Computed values

- MgGa2 (P-62m): PBEsol electronic density of states near the Fermi level (within about 0.2 eV) 0.392 states/eV per atom, isotropically averaged Drude plasma energy 9.161 eV, intraband plasma energy for polarisation parallel to the basal plane 8.970 eV, Drude plasma frequency for light polarized along c 9.530 eV, (ρλ)_avg over directions 7.508 10⁻¹⁶ Ω m², resistivity–mean free path product in the basal plane 7.968 10⁻¹⁶ Ω m²
- monoclinic Ag₄SbSn (C2/m): LDA (remark: doubtful: the cells may differ in a second way, such as a distortion that only some of them made, so their differences needn't come from the stated change) electronic density of states near the Fermi level (within about 0.2 eV) 0.253 states/eV per atom
- orthorhombic Ca₂CuMoN₂ (Pmmm): PBEsol+SOC electronic density of states near the Fermi level (within about 0.2 eV) 0.630 states/eV per atom, maximum atom-resolved spin moment 1.275 μB, largest single-atom μ_orb (magnitude) 0.003 μB
- tetragonal CInNiRh₂ (P4/mmm): HISS electronic density of states near the Fermi level (within about 0.2 eV) 0.205 states/eV per atom, G_Hill 82.09 GPa, E_VRH 221.3 GPa, elastic modulus C11 436.2 GPa, elastic modulus C12 181.6 GPa, elastic modulus C13 157.5 GPa
- tetragonal NbPtRu₂ (P4/mmm): PBEsol electronic density of states near the Fermi level (within about 0.2 eV) 0.765 states/eV per atom, mean Fermi velocity ⟨v_F⟩ 4.624 10⁵ m/s, G_Hill 174.6 GPa, E_VRH 438.6 GPa, elastic modulus C11 474.8 GPa, elastic modulus C12 199.5 GPa
- cubic Cu₇Rh (Fm3̄m): r2SCAN electronic density of states near the Fermi level (within about 0.2 eV) 0.437 states/eV per atom
- RuCu8 (I4/mmm), at 9 GPa: PBEsol electronic density of states near the Fermi level (within about 0.2 eV) 0.654 states/eV per atom
- orthorhombic FeMnNb₄Ta₄ (Cmmm), +1.6% uniaxial strain parallel to [010]: r2SCAN+SOC electronic density of states near the Fermi level (within about 0.2 eV) 0.687 states/eV per atom, σ_uniaxial (tensile > 0) 3.591 GPa
- trigonal C₃Ta₂V₃W (P3m1): r2SCAN electronic density of states near the Fermi level (within about 0.2 eV) 0.425 states/eV per atom
- tetragonal CuMoZn (P4mm), with the lattice vectors of MoIrZn: r2SCAN+SOC electronic density of states near the Fermi level (within about 0.2 eV) 0.429 states/eV per atom
- cubic cobalt digermanide (CoGe₂) (Fm3̄m): WC electronic density of states near the Fermi level (within about 0.2 eV) 0.454 states/eV per atom, mean Fermi velocity ⟨v_F⟩ 6.093 10⁵ m/s
- hexagonal AgRb₃Te (P6₃/m): HSE06 (remark: doubtful) electronic density of states near the Fermi level (within about 0.2 eV) 0.406 states/eV per atom
- trigonal Al₆PdSc₂ (P3̄m1), with the lattice vectors of Y₂PdAl₆: rSCAN electronic density of states near the Fermi level (within about 0.2 eV) 0.483 states/eV per atom
- cubic HfMoTaW (F4̄3m), with the lattice vectors of TaNbWMo: r2SCAN electronic density of states near the Fermi level (within about 0.2 eV) 1.058 states/eV per atom, mean Fermi velocity ⟨v_F⟩ 5.919 10⁵ m/s
- Mo4WRu3 (P4/mmm), on the lattice of Ti4WRu3: r2SCAN electronic density of states near the Fermi level (within about 0.2 eV) 1.582 states/eV per atom
- cubic BaHfNbO₆Sr (F4̄3m): PBEsol electronic density of states near the Fermi level (within about 0.2 eV) 0.214 states/eV per atom